a free-standing (001) film of 6 cation layers cut from polar orthorhombic (Pca21) Hf0.5Zr0.5O2, polar axis c, Hf and Zr in alternate planes, 1×2 cell, with 2 × (OH⁻ added on the positive face and H⁺ added on the negative face), doped with 1 Zn for Hf and 1 O vacancy per 53 Å² cell, dopants in the outermost cation layer at the polarization's negative face by r2SCAN+rVV10 (remark: not checked against measurements; includes a lasting rearrangement of the host) -> Zn incorporation energy (source: wurtzite ZnO, sink: monoclinic HfO2) -0.134 eV per Zn